First-principles data

4H-SiC (space group P6₃mc) with 1.56% of the C atoms replaced by Al (7.6×10²⁰ cm⁻³) (periodic array of neutral dopants, site beside 4 Si (hexagonal), at the undoped r2SCAN lattice, site symmetry 3m, no spin-orbit coupling) was studied in DFT-r2SCAN (remark: not checked against measurements; another form is close in energy, and other methods may prefer it), where its calculated VBM-referenced mean energy of the in-gap impurity band (IB) for majority spin equals 0.96 eV, its calculated lower edge of the majority-spin in-gap impurity band relative to the VBM equals 0.71 eV, its calculated upper limit of the majority-spin band of impurity gap states above the valence-band maximum (VBM) equals 1.19 eV, its occupation of the spin-up (majority) impurity band in the bandgap equals 100 %, its Al-projected weight of the in-gap impurity band (majority spin) equals 20 % and its percentage of the dopant-induced majority-spin band in the gap residing on the atoms next to aluminum equals 29 %.
Hf0.5Zr0.5O2 (Pbcn, SG 60) with titanium at 3.12% of cation sites (stress-free, one quasi-random Zr16Hf15TiO64 cell) was studied in DFT-r2SCAN (remark: not checked against measurements), where its shortest edge length of the pseudo-cubic unit cell equals 4.936 Å, its intermediate pseudocubic lattice parameter equals 5.217 Å and its longest pseudocubic lattice constant equals 5.725 Å.
monoclinic (P21/c) ZrO2 with Mg on 3.12% of the cation sites and compensating vacancies on 1.56% of the O sites (clamped to the polar phase's (111) plane at +2% biaxial strain, in its own lowest orientation, one quasi-random Zr31MgO63 cell) was studied in DFT-r2SCAN (remark: not checked against measurements), where its mean static relative permittivity at constant strain equals 21.1, its out-of-plane static dielectric constant (constant strain, long axis ~55° and twofold axis ~55° from the film normal, normal inside the obtuse angle) equals 21.5, its mean optical dielectric constant equals 4.92, its smallest principal component of the clamped static dielectric tensor equals 18.0, its middle eigenvalue of the static dielectric tensor at fixed strain equals 22.2 and its ε_max^S (static, largest principal value) equals 23.2.
Within DFT (LDA), antipolar orthorhombic Pbca Hf0.5Zr0.5O2 with a titanium cation fraction of 6.25% (clamped to the polar phase's (001) plane at +2% biaxial strain, in its own lowest orientation, one quasi-random Hf15Zr15Ti2O64 cell) (remark: not checked against measurements) is found to have a shortest edge length of the pseudo-cubic unit cell of 4.867 Å, an intermediate pseudocubic lattice parameter of 5.076 Å and a longest pseudocubic lattice constant of 5.289 Å.
gaseous GaMe2(SH) (name: dimethyl(sulfanyl)gallium) was studied in ωB97M-V without VV10//ωB97X-D3(BJ) (remark: not checked against measurements), where its isotropic static electronic polarizability equals 11.6 Å3.
the gas-phase dissociative electron attachment e⁻ + CF2=CH → CF2 + CH⁻ (parent molecule: 2,2-difluorovinyl radical) was studied in PBE0-D3(BJ)//ωB97X-D3(BJ) (remark: not checked against measurements), where its thermochemical onset at 0 K equals 3.90 eV.
Within r2SCAN+rVV10, a gain peak (mostly the umbrella of CH3 bonded to In) in the infrared difference spectrum (after less before, reacting groups only, field normal to the surface, 20 cm-1 line width) of the step O-H* + InMe3 → O-InMe2* + CH4 on OH-terminated α-cristobalite SiO2(101) with 4.9 single Si-OH groups per nm² (1.6 nm² cell) (remark: not checked against measurements; the product may have lower forms) is found to have an IR intensity gain per cell, expressed as a single line of equal peak height of 1.4 km/mol.
Within HISS + transition-state theory with a kT/h prefactor, an N-Si2 dangling bond near the polar GaN/Si3N4 interfaces (4.8 Å into the amorphous Si3N4 from interface 2, the N face, (000-1), of GaN against Si3N4, total charge 0, reaction: N• + H2 → N-H + H) (remark: one path at one site in one model; not checked against measurements) is found to have a log10 kr (s⁻¹, ZPE-corrected, T = 125 °C) of 4.8 and a log10 kr (s⁻¹, ZPE-corrected, T = 400 °C) of 8.4.
Within r2SCAN+rVV10, the initially bare amorphous InGaZnO4 surface at hydrogen coverage of 3.4 atoms nm⁻² (1.16 nm² cell) (remark: a rebuilt layer, which a real surface needn't reach; from a provisional projection; one patch of a glass that a learned potential made) is found to have an average ICOHP of the H-O bonds for added H coordinated to 1 O of -8.89 eV and an average covalent bond order ICOBI between H and O for newly added H bonded to 1 O of 0.72.
Within ωB97M-V//r2SCAN+rVV10, EtOH adsorbed on bare MgO(100) (coverage 0.71 per nm², intact) is found to have a binding energy to the surface (negative if bound) of -0.74 eV.
Within DFT-HSE06, cerium-doped Hf0.5Zr0.5O2 in the polar Pca2_1 phase, Ce on 6.25% of cation sites (stress-free, one quasi-random Hf15Zr15Ce2O64 cell) is found to have a mean static relative permittivity at constant strain of 23.9, a static dielectric tensor component ε11 at fixed strain, with 1 along the long axis a of 20.5, a clamped static relative permittivity along b of 25.6 and a static dielectric tensor component ε33 at fixed strain, with 3 along the polar axis c of 25.5.
Within r2SCAN+rVV10//rev-vdW-DF2, the reaction CH3NCH2* → CH2NCH2* + H* on Si-terminated tetragonal WSi2(112) (remark: the same calculation in rev-vdW-DF2 missed its lab check) is found to have an ETS relative to the gas-phase reactant of -1.20 eV.
interstitial B at the coincidence interface of Si-terminated NiSi2(111) with Ti-terminated TiN(111) (one solute atom per 0.88 nm², matched at 7:12 surface cells, rotated by 10.9°, TiN strained by -2.8% and -2.8%) was studied in RPBE (remark: not checked against measurements; an idealized interface, with no sites tried inside the TiN), where its E_seg,min (bulk interstitial reference in NiSi2, negative = bound) equals -2.90 eV.
wurtzite-type AlN with indium substituted on 33.3% of the cation sites ((0001) film at +1% biaxial strain, one quasi-random Al32In16N48 cell, lowest unconstrained path found for polarization reversal in 48 formula units) was studied in DFT-PBEsol (remark: not checked against measurements), where its ferroelectric switching energy barrier equals 85.3 meV per formula unit.
aluminum-substituted HfO2 in the ferroelectric o-phase (Pca21) with a cation doping level of 6.25%, a compensating vacancy concentration of 1.56% of O sites and sequential dopant filling of adjacent (001) cation layers (stress-free, Hf30Al2O63 cell, uniform polarization reversal with the polar and spacer layers swapping roles) was studied in DFT (LDA) (remark: not checked against measurements; another path to the same state is lower), where its ferroelectric switching energy barrier equals 116.1 meV per formula unit.
a Mo monomer at a close-packed step on Cu(100) was studied in r2SCAN+rVV10 (remark: this method missed its lab check on barriers; the adatom is metastable, as it's lower once it enters or rearranges the surface), where its hop barrier on the terrace at the top of the step equals 0.435 eV, its hop barrier for an adatom attached at the step's foot, moving along the step equals 0.282 eV, its Ea for step descent by hopping (initial state at the upper step edge) equals 0.810 eV, its Ehrlich–Schwoebel barrier for hopping (step-descent saddle energy minus terrace saddle energy) equals 0.456 eV, its Eex for descent of the step (from the upper edge) equals 0.523 eV and its Ehrlich–Schwöbel barrier via atomic exchange (saddle-point energy at the step minus that on the terrace) equals 0.169 eV.